DFT results

compound	space group	functional	magnetic moment per atom [μB/atom]
BaScRhO6	P312, No. 149	BEEF-vdW	0.22